| Crystal | Symmetry | System | Method | Remark | Result |
|---|---|---|---|---|---|
| Cu7LaO12 | Im-3 | neutral La_Cu (4-fold site), 40-atom cell | DFT-HSE06 | - | density of states within about 0.4 eV of the Fermi level 0.220 states/eV per atom |
| AgLa2Si | P21/m | - | DFT-r2SCAN | - | lattice constant a 6.290 Å; lattice constant b 4.484 Å; lattice constant c 8.480 Å; density 6.178 g/cm³; mean distance to the nearest neighbour 3.001 Å; β of the conventional cell 111.6 ° |
| Sc4SeS2 | R-3m | - | HSE12s | - | density of states within about 0.4 eV of the Fermi level 0.476 states/eV per atom |
| Y3C2 | R-3m | (11-20) surface, 9.0 Å film | DFT-HSE06 | - | work function 2.55 eV |
| Al4Ga4NP7 | P1 | In_Ga (site 1 of 4), 1 in 8 | DFT-HSE06 | - | calculated widest gap near the Fermi level 0.930 eV; calculated gap between filled and empty levels 0.930 eV |
| C4Ta2TiW | I-4m2 | - | DFT-PBEsol | - | elastic constant C33 774.1 GPa; elastic constant C44 185.4 GPa; Poisson's ratio (Hill average) 0.222; longitudinal speed of sound in a polycrystal 7.152 km/s; transverse speed of sound in a polycrystal 4.276 km/s; elastic Debye temperature 643.6 K |
| In5GaSb6 | P1 | neutral In vacancy (site 1 of 3), 36-atom cell | DFT-r2SCAN | - | mean outward shift of the defect site's first shell of neighbours -0.395 Å; largest shift of a host atom 0.491 Å |
| N2NbY | Pnma | - | DFT-HSE06 | - | calculated band gap 0.00 eV |
| Al2Co3Cu | P3m1 | - | DFT-PBEsol | - | lattice constant a 2.606 Å; lattice constant c 11.88 Å; density 6.998 g/cm³; mean distance to the nearest neighbour 2.451 Å; shortest distance between two atoms 2.407 Å |
| (110) Br2Cs surface | I4/mmm | 13.8 Å film | DFT-PBEsol | - | ionization energy 5.62 eV |
| ClSbTe | P3m1 | 2D sheet, 2 layers | MS2 | doubtful | ionization energy 6.81 eV |
| Cu11NiSn4 | Pmm2 | - | AM05 | - | density of states within about 0.4 eV of the Fermi level 0.304 states/eV per atom |
| AuPdRhZr | Pmmm | Ag_Pd, 1 in 8 | DFT-r2SCAN | - | substitution energy 1.73 eV |
| Mg4Ce2PtCu | Pm | - | DFT-PBEsol | - | volume 21.7 Å³/atom |
| Cl2F2KMn | C2/m | neutral V_K, 24-atom cell, from the pure elements | BEEF-vdW | not the ground state; doubtful: it includes the strain energy of another functional's geometry | formation energy 4.84 eV |
| (010) ordered CdS0.5Te0.5 surface | Pmc21 | 7.5 Å film | DFT-r2SCAN | - | ionization energy 5.42 eV |